Sn7Si5 (space group P3m1), +2.4% uniaxial strain along [11-20] | PBEsol | volume 28.2 Å^3/atom